* triclinic Sc7NbW12O48 (space group P1, #1): r2SCAN incompressibility 38 GPa